Calculated properties

a shorted capacitor of polar (Pca21) Hf0.5Zr0.5O2 (111) between Ir(111) electrodes (6 cation planes thick, ordered alloy, fcc Ir strained to fit the film, abrupt single-domain model, polarization counted from cubic fluorite, with 1/2 O removed and 1/2 N added for each outermost cation at its top interface, polarized away from the top interface) was studied in LDA on r²SCAN+rVV10 geometries (remark: not checked against measurements; includes any change in the interface's reconstruction), where its energy change from the stoichiometric interface (relative to O2 and N2 at 0 K, uncorrected) equals 2.48 eV per O replaced.

a short-circuited Ru(0001)/ZrO2(111)/Ru(0001) capacitor with a polar Pca2_1 film (6 cation planes thick, hcp Ru strained to fit the film, abrupt single-domain model, polarization counted from cubic fluorite, with 1/2 O removed and 1/2 F added for each outermost cation at its top interface, polarized away from the top interface) was studied in PBEsol on r²SCAN+rVV10 geometries (remark: not checked against measurements; includes any change in the interface's reconstruction), where its energy change from the stoichiometric interface (relative to O2 and F2 at 0 K, uncorrected) equals 0.04 eV per O replaced.